{"compound": "unpassivated Ge(100) p(2×2) surface with buckled dimers", "system": "reaction ZrCp(NMe2)3 → Zr(C5H5)(NMe2)2* + NMe2* (dissociative adsorption), 1.28 nm² simulation cell", "method": "r2SCAN+rVV10", "remark": "this method missed its lab check on barriers; a higher saddle may lie on the way; the saddle covers only a later part of the step", "activation energy relative to the initial point of the path [eV]": 0.04, "apparent activation energy (TS relative to the separated reactants) [eV]": -1.86, "overall activation energy, largest rise from any state to a later one [eV]": 0.04}
{"compound": "Si(110), with one H on each top Si atom", "system": "etch step (*Si)SiF3 + HCl(g) → *SiH + SiClF3(g) (HCl breaking the last Si-Si back bond; once the site has reacted with 2 HF), 1.25 nm² cell", "method": "HSE06-D3(BJ)//r2SCAN+rVV10", "remark": "r2SCAN+rVV10 missed its lab check on barriers; a lower path may exist", "E(TS) − E(adsorbed reactants) [eV]": 2.78, "E(TS) − E(separated reactants) [eV]": 2.58}